DFT results

CaAl2O4 in P21 was studied in HSE06, where its calculated band gap equals 6.01 eV.